First-principles data

We ran r2SCAN+rVV10 on the polar Pca2₁ phase of HfO₂ doped with C on 1.56% of anion sites and compensated by vacancies on 1.56% of O sites (cell and ions relaxed to zero stress, Hf₃₂CO₆₂ cell, single-domain state, 1 along the long axis, 3 along P measured from the fluorite phase) (remark: not checked against measurements) and found that its piezoelectric coefficient e33 is -1.09 C m⁻², its piezoelectric coefficient e31 is -1.41 C m⁻², its piezoelectric coefficient e32 is -1.23 C m⁻², its piezoelectric coefficient e15 is -0.17 C m⁻² and its piezoelectric coefficient e24 is 0.71 C m⁻².